DFT results

At the r2SCAN+rVV10 level, monoclinic Tl3PmBi2S6 (C2/m, no. 12) shows a volume of 26.9 Å³ per atom.
At the DFT-r2SCAN level, rhombohedral Sc4Pt3Ag (R-3m, no. 166) shows a volume of 18.1 Å³ per atom.